U2As (space group Pnma, no. 62) / r2SCAN meta-GGA / net magnetization 0.00 μB per atom
HgRb3Cl5 (space group Fm-3m, no. 225) / r2SCAN+rVV10 / net magnetization 0.00 μB per atom
NiGeSe (space group P213) / r2SCAN meta-GGA / net magnetization 0.00 μB per atom
Nb3Ir4Sn4 (space group P-43m) / r2SCAN meta-GGA / net magnetization 0.00 μB per atom
RhMgAgBr6 (space group Fdd2, no. 43) / r2SCAN+rVV10 / net magnetization 0.00 μB per atom
rubidium hexafluorohafnate (space group Fm-3m, no. 225) / DFT (PBE) / net magnetization 0.00 μB per atom
Cs2PbZnF6 (space group P-3m1) / PBE0 / net magnetization 0.00 μB per atom
UNaAsO6 (space group P312, no. 149) / r2SCAN meta-GGA / net magnetization 0.00 μB per atom
GaZnRhNi (space group F-43m, no. 216) / r2SCAN meta-GGA / net magnetization 0.00 μB per atom
sodium dihydrogen phosphate (space group Fdd2, no. 43) / PBE0 / net magnetization 0.00 μB per atom
BaAc2Si2O8 (space group R-3m) / r2SCAN meta-GGA / net magnetization 0.00 μB per atom
MoK2F5 (space group P4/mmm, no. 123) / r2SCAN+U / net magnetization 0.00 μB per atom
Be4SiN4 (space group Pmm2, no. 25) / r2SCAN meta-GGA / net magnetization 0.00 μB per atom
CeRu5Al4 (space group C2/m) / r2SCAN meta-GGA / net magnetization 0.00 μB per atom
Fe4VO8 (space group C2/m) / r2SCAN+U / net magnetization 0.08 μB per atom
MnNi3H (space group P63/mmc) / r2SCAN meta-GGA / net magnetization 1.06 μB per atom
Co4LuB (space group P6/mmm, no. 191) / r2SCAN meta-GGA (remark: the magnetic order is undecided) / net magnetization 0.76 μB per atom; vs experimental value: saturation moment per atom 0.357 μB
SnAuGd (space group F-43m, no. 216) / r2SCAN meta-GGA / net magnetization 0.00 μB per atom
Hf4ScN5 (space group I4/m, no. 87) / r2SCAN meta-GGA / net magnetization 0.00 μB per atom
cubic perovskite cesium calcium chloride / r2SCAN+rVV10 / net magnetization 0.00 μB per atom
MoTaN (space group P4/nmm, no. 129) / r2SCAN meta-GGA / net magnetization 0.00 μB per atom
Li2PbF6 (space group P321) / HSEsol / net magnetization 0.00 μB per atom
CdMg4CaN4 (space group P-3m1, no. 164) / r2SCAN+rVV10 / net magnetization 0.00 μB per atom
BiRhS (space group P213) / r2SCAN meta-GGA / net magnetization 0.00 μB per atom